Calculated properties

With PBEsol ΔSCF on r²SCAN+rVV10 geometries, we obtain for a Zr atom (bonded to 3 N and 5 C, and to O of the surface) of intact adsorbed ZrCp(NMe2)3 on dried amorphous SiO2 surface with strained, exposed Si and a free OH density of 1.4 nm⁻² (coverage 0.69 per nm²) (remark: not checked against measurements; one small patch, and a learned potential made the glass; the surface is metastable, as it has a lower form; partly dissociated, with a bond stretched by over 18%; at best metastable, as a reacted form is lower; less sure for a transition metal in a compound) a ΔEB(Zr 3d5/2) referenced to Zr bonded to 3 N and 5 C in gas-phase CpZr(NMe2)3 of 2.00 eV.
Calculations on a surface Zr atom (bonded to 7 O and H; 1.7 Å below the adsorbate-free surface's top heavy atom) beside intact adsorbed trisilylamine on hydroxylated (-111) surface of monoclinic ZrO2 with 4.5 bridging OH groups per nm² (coverage 0.75 per nm²) with r²SCAN ΔSCF on r²SCAN+rVV10 geometries (remark: its lab check passed, but had no case like this; less sure for a transition metal in a compound) yield a ΔBE(Zr 3d5/2) vs. the substrate peak of 0.11 eV, a ΔBE_initial(Zr 3d5/2) vs. substrate peak of 0.13 eV and a screening component of the substrate-referenced zirconium 3d5/2 binding-energy shift of -0.02 eV.